DFT results

A Zn atom (neighbours O at 1.99, 2.02 and 2.04 Å; H at 1.71 Å; nearest metal Zn at 2.90 Å; 1.71 Å from the defect) at an O vacancy with one H 3.0 Å away (charge 0; as H on metal; the missing O was bonded to 2 Ga and 2 Zn; the metals nearest to the vacant site are Ga at 1.9 Å, Zn at 2.1 Å, Ga at 2.1 Å, Zn at 3.2 Å and Ga at 3.2 Å) in amorphous ternary oxide containing gallium and zinc in a mole ratio of 2 to 1 was studied in LAK on r2SCAN geometries (remark: not checked against measurements; a learned potential made the glass; the isotropic part lacks core polarization; this form is never the stable one in HSE06), where its isotropic ⁶⁷Zn hyperfine coupling equals 44.1 MHz, its principal ⁶⁷Zn hyperfine value (smallest in size) equals 41.2 MHz, its principal ⁶⁷Zn hyperfine value (middle in size) equals 42.2 MHz and its principal ⁶⁷Zn hyperfine value (largest in size) equals 49.1 MHz.

Within HSE06 on r2SCAN geometries, a Zn atom (neighbours O at 1.96, 2.05, 2.06 and 2.07 Å; nearest metal In at 3.10 Å; 2.22 Å from the defect) at an O vacancy with one H 2.5 Å away (charge 0; as H on metal; the missing O was bonded to 1 In, 1 Ga and 1 Zn; the metals nearest to the vacant site are In at 2.0 Å, Zn at 2.2 Å, In at 2.6 Å, Ga at 3.1 Å and Zn at 3.1 Å) in a-InGaZnO₄ at a low density of 5.24 g/cm³ (remark: not checked against measurements; a learned potential made the glass; the isotropic part lacks core polarization; this form is never the stable one in HSE06) is found to have an isotropic ⁶⁷Zn hyperfine coupling of 28.6 MHz, a principal ⁶⁷Zn hyperfine value (smallest in size) of 23.8 MHz, a principal ⁶⁷Zn hyperfine value (middle in size) of 24.3 MHz and a principal ⁶⁷Zn hyperfine value (largest in size) of 37.9 MHz.

A Zn atom (neighbours O at 1.92, 2.09 and 2.27 Å; nearest metal Zn at 2.65 Å; 3.43 Å from the defect) with the most spin in its sphere at an O vacancy holding one H (charge 0; as H on metal; the missing O was bonded to 2 Ga and 1 Zn; nearest metals Ga at 1.9 Å, Ga at 2.0 Å, Zn at 3.4 Å, Ga at 3.7 Å and Ga at 3.7 Å) in amorphous Ga-Zn oxide (Ga:Zn = 1:1) was studied in LAK on r2SCAN geometries (remark: not checked against measurements; a learned potential made the glass; the isotropic part lacks core polarization; this form is never the stable one in HSE06), where its isotropic ⁶⁷Zn hyperfine coupling equals 736 MHz, its principal ⁶⁷Zn hyperfine value (smallest in size) equals 724 MHz, its principal ⁶⁷Zn hyperfine value (middle in size) equals 725 MHz and its principal ⁶⁷Zn hyperfine value (largest in size) equals 759 MHz.

Within HSE06 on r2SCAN geometries, a Zn atom (neighbours O at 1.91, 1.95 and 2.09 Å; H at 1.68 Å; nearest metal In at 3.03 Å; 1.68 Å from the defect) at an O vacancy holding one H (charge 0; as H on metal; the missing O was bonded to 1 In, 1 Ga and 2 Zn; nearest metals Zn at 1.8 Å, Ga at 1.9 Å, Zn at 2.1 Å, In at 2.6 Å and Zn at 3.3 Å) in amorphous In-Ga-Zn-O (In:Ga:Zn = 4:2:3) (remark: not checked against measurements; a learned potential made the glass; it may ionize in a larger cell; the isotropic part lacks core polarization; this form is never the stable one in HSE06) is found to have an isotropic ⁶⁷Zn hyperfine coupling of 6.7 MHz, a principal ⁶⁷Zn hyperfine value (smallest in size) of 4.6 MHz, a principal ⁶⁷Zn hyperfine value (middle in size) of 5.6 MHz and a principal ⁶⁷Zn hyperfine value (largest in size) of 9.8 MHz.

A Zn atom (neighbours O at 1.92, 1.95, 1.99 and 2.12 Å; nearest metal Ga at 2.87 Å; 2.28 Å from the defect) at an O vacancy with one H 2.2 Å away (charge 0; as H on metal; the missing O was bonded to 4 Zn; the metals nearest to the vacant site are Zn at 1.5 Å, Zn at 2.3 Å, Zn at 2.9 Å, Zn at 3.1 Å and Zn at 3.2 Å) in amorphous In-Ga-Zn-O (In:Ga:Zn = 1:1:4) was studied in LAK on r2SCAN geometries (remark: not checked against measurements; a learned potential made the glass; it may ionize in a larger cell; the isotropic part lacks core polarization; this form is never the stable one in HSE06), where its isotropic ⁶⁷Zn hyperfine coupling equals 8.6 MHz, its principal ⁶⁷Zn hyperfine value (smallest in size) equals 6.3 MHz, its principal ⁶⁷Zn hyperfine value (middle in size) equals 6.9 MHz and its principal ⁶⁷Zn hyperfine value (largest in size) equals 12.7 MHz.

Within LAK on r2SCAN geometries, a Zn atom (neighbours O at 1.94, 1.99 and 2.02 Å; H at 1.58 Å; nearest metal In at 2.95 Å; 1.58 Å from the defect) at an O vacancy holding one H (charge 0; as H on metal; the missing O was bonded to 2 In and 2 Zn; nearest metals In at 1.7 Å, In at 2.1 Å, Zn at 2.5 Å, Zn at 2.7 Å and Zn at 2.9 Å) in amorphous In-Ga-Zn-O (In:Ga:Zn = 5:1:6) (remark: not checked against measurements; a learned potential made the glass; it may ionize in a larger cell; the isotropic part lacks core polarization; this form is never the stable one in HSE06) is found to have an isotropic ⁶⁷Zn hyperfine coupling of 66.4 MHz, a principal ⁶⁷Zn hyperfine value (smallest in size) of 63.6 MHz, a principal ⁶⁷Zn hyperfine value (middle in size) of 63.7 MHz and a principal ⁶⁷Zn hyperfine value (largest in size) of 72.0 MHz.

A Zn atom (neighbours O at 1.95, 1.97, 2.06 and 2.16 Å; nearest metal Zn at 2.55 Å; 3.5 Å from the defect) at an O vacancy holding one H (charge 0; as H on metal; the missing O was bonded to 1 In and 3 Zn; nearest metals Zn at 1.7 Å, Zn at 2.0 Å, Zn at 2.2 Å, In at 2.7 Å and Zn at 3.2 Å) in amorphous ternary oxide containing indium and zinc in a mole ratio of 1 to 5 was studied in r2SCAN (remark: not checked against measurements; a learned potential made the glass; the isotropic part lacks core polarization), where its isotropic ⁶⁷Zn hyperfine coupling equals 23.0 MHz, its principal ⁶⁷Zn hyperfine value (smallest in size) equals 17.1 MHz, its principal ⁶⁷Zn hyperfine value (middle in size) equals 22.2 MHz and its principal ⁶⁷Zn hyperfine value (largest in size) equals 29.6 MHz.

A Zn atom (neighbours O at 1.90, 1.96, 1.98 and 2.06 Å; nearest metal Zn at 3.00 Å; 2.45 Å from the defect) at an O vacancy with two H 3.8 and 4.0 Å away (charge +1; as unbonded H and H on metal; the missing O was bonded to 3 Ga; the metals nearest to the vacant site are Ga at 1.7 Å, Ga at 2.1 Å, Ga at 2.5 Å, Ga at 3.0 Å and Ga at 3.4 Å) in amorphous ternary oxide containing gallium and zinc in a mole ratio of 5 to 1 was studied in HSE06 on r2SCAN geometries (remark: a learned potential made the glass; the isotropic part lacks core polarization; this form is never the stable one in HSE06), where its isotropic ⁶⁷Zn hyperfine coupling equals -14.3 MHz, its principal ⁶⁷Zn hyperfine value (smallest in size) equals -13.2 MHz, its principal ⁶⁷Zn hyperfine value (middle in size) equals -14.6 MHz and its principal ⁶⁷Zn hyperfine value (largest in size) equals -15.2 MHz.

Within LAK on r2SCAN geometries, a Zn atom (neighbours O at 1.93, 2.04, 2.04 and 2.13 Å; nearest metal In at 2.97 Å; 3.3 Å from the defect) at an O vacancy holding one H (charge 0; as H on metal; the missing O was bonded to 1 In and 2 Ga; nearest metals Ga at 1.8 Å, Ga at 2.0 Å, In at 2.4 Å, Zn at 3.3 Å and In at 3.6 Å) in amorphous In-Ga-Zn-O (In:Ga:Zn = 1:3:2) (remark: not checked against measurements; a learned potential made the glass; the isotropic part lacks core polarization; this form is never the stable one in HSE06) is found to have an isotropic ⁶⁷Zn hyperfine coupling of 22.7 MHz, a principal ⁶⁷Zn hyperfine value (smallest in size) of 21.0 MHz, a principal ⁶⁷Zn hyperfine value (middle in size) of 21.6 MHz and a principal ⁶⁷Zn hyperfine value (largest in size) of 25.6 MHz.

A Zn atom (neighbours O at 1.98, 1.99, 2.06 and 2.08 Å; nearest metal Zn at 2.82 Å; 4.18 Å from the defect) at an O vacancy with one H 3.8 Å away (charge 0; as H on metal; the missing O was bonded to 2 In and 1 Zn; the metals nearest to the vacant site are Zn at 1.6 Å, Ga at 1.8 Å, Zn at 2.2 Å, Zn at 3.1 Å and In at 3.1 Å) in amorphous In-Ga-Zn-O (In:Ga:Zn = 2:1:2) was studied in r2SCAN (remark: not checked against measurements; a learned potential made the glass; the isotropic part lacks core polarization; this form is never the stable one in HSE06), where its isotropic ⁶⁷Zn hyperfine coupling equals 25.7 MHz, its principal ⁶⁷Zn hyperfine value (smallest in size) equals 24.9 MHz, its principal ⁶⁷Zn hyperfine value (middle in size) equals 25.1 MHz and its principal ⁶⁷Zn hyperfine value (largest in size) equals 27.2 MHz.